DFT results

Compound & Symmetry & System & Theory & Remark & Formation enthalpy [eV per atom] & experiment \\
\hline
Cu$_3$SbTe$_4$ & Pmm2 & Amm2 configuration & HSE & doubtful: it includes the strain energy of another functional's geometry & -0.07 & - \\
ordered ScP$_{0.5}$Sb$_{0.5}$ & P6$_3$/mmc & - & PET-OMat-S (machine-learned potential) & - & -1.21 & - \\
ordered Hg$_{0.5}$Zn$_{0.5}$Se & Cm & Cm chemical order, 54% hetero-pairs & PET-OMAD-S (machine-learned potential) & - & -0.42 & - \\
TlKCl$_2$ & R$\bar{3}$m & - & DFT-LDA & - & -1.58 & - \\
PbGa$_5$Sr$_5$ & P$\bar{6}$m2 & - & r²SCAN & - & -0.56 & - \\
Ti$_3$Y$_4$O$_{12}$ & R$\bar{3}$ & - & MACE-MPA-0 (machine-learned potential) & - & -3.47 & - \\
AlNiCoNb & P$\bar{4}$3m & - & SevenNet-l3i5 (machine-learned potential) & - & -0.47 & - \\
ZrAu$_3$NaTe$_4$ & Imm2 & - & GGA-PBEsol & - & -0.37 & - \\
W$_3$NbS$_2$Se$_6$ & P$\bar{6}$m2 & - & MS0 & doubtful: it includes the strain energy of another functional's geometry & -0.62 & - \\
Rb2Na2Ag2SbP & Pm & - & GGA-PBEsol & - & -0.31 & - \\
AcFeO6I & P312 & - & rSCAN & doubtful: it includes the strain energy of another functional's geometry & -1.75 & - \\
CrBiO3 & Pm-3m & - & RPA@r2SCAN & not the ground state & -1.62 & - \\
CuMg$_3$Ba$_4$ & P4/mmm & - & AM05 & - & 0.02 & - \\
V$_2$Se$_3$ & R$\bar{3}$c & - & r²SCAN & not the ground state; doubtful & -0.75 & - \\
Ca5Au4Cd & P4/mmm & - & SevenNet-0 (machine-learned potential) & - & -0.73 & - \\
Hf3ScAs2 & P-4m2 & - & HSE & doubtful: it includes the strain energy of another functional's geometry & -0.81 & - \\
ZnAgRhY$_3$Mg$_3$ & P$\bar{6}$ & - & DFT-LDA & doubtful: it includes the strain energy of another functional's geometry & -0.40 & - \\
AuCoS2 & P2/c & - & PET-OMat-S (machine-learned potential) & - & -0.30 & - \\
AgAu & Pm$\bar{3}$m & - & PET-MAD-S 1.6 (machine-learned potential) & - & -0.01 & Ag0.5Au0.5 (alloy, Fm-3m): formation enthalpy -0.95 kcal/mol (solid solution) \\
InCu$_2$AgAu$_2$ & P3m1 & - & DFT-LDA & doubtful: it includes the strain energy of another functional's geometry & 0.01 & - \\
TiNbS & P4/nmm & - & PET-OMAD-S (machine-learned potential) & doubtful: it includes the strain energy of another functional's geometry & -1.00 & - \\
CuPtCo$_5$ & I4mm & - & GGA-PBEsol & - & 0.06 & - \\
ScTiFe2C & P4/mmm & - & RPA@PBEsol & doubtful: it includes the strain energy of another functional's geometry & -0.08 & - \\
PbCdSnS3 & P3m1 & - & r²SCAN & - & -0.60 & - \\
Zr$_3$NO & R$\bar{3}$ & - & revTPSS & doubtful: it includes the strain energy of another functional's geometry & -1.89 & - \\
IrV$_9$ & C2/m & - & vdW-DF-C09 & doubtful: it includes the strain energy of another functional's geometry & -0.23 & - \\
Al$_2$TaHf$_3$C$_2$ & P$\bar{3}$m1 & P$\bar{3}$m1 chemical order, 17% hetero-pairs & r²SCAN & - & -0.77 & - \\
Zr$_3$S$_2$Se$_2$Te$_2$ & P3m1 & P3m1 chemical order, 17% hetero-pairs & PET-OMAD-S (machine-learned potential) & doubtful: it includes the strain energy of another functional's geometry & -1.27 & - \\
PdSnBi & R-3m & - & r2SCAN+D3(BJ) & - & -0.27 & - \\
Mg$_6$Cr & Fm$\bar{3}$m & - & PET-OMat-S (machine-learned potential) & not the ground state & 0.25 & - \\
TaLaSbO$_6$ & P312 & - & TM & - & -2.57 & - \\
Ag4Au5Cu & P2/m & - & HSE & - & -0.06 & - \\